DFT results

Crystal; System; Method; Remark; Stable charge state across the ZnO band gap [e]
V_O near the amorphous-Al₂O₃/ZnO(112̄0) interface; 0.5 Å into the a-Al₂O₃ from interface 1; HISS; "one site in one model; shallow levels aren't counted; a lower structure may be missing"; 2